Simulation summary

compound; case; theory; remark; Ru 3d5/2 BE shift from the substrate signal [eV]
bare, unpassivated (110) RuAl; "surface Ru atom (bonded to 6 Al and 4 Ru, and to S of the adsorbate; 0.2 Å above the adsorbate-free surface's top heavy atom) beside reacted SF6 (split into F3S (on Ru), 2 × F (on Al and Ru) and F (on Al)), areal coverage of 1.00 per square nanometer"; RPBE ΔSCF on r²SCAN+rVV10 geometries; "its lab check passed, but had no case like this; other products may be lower"; 0.78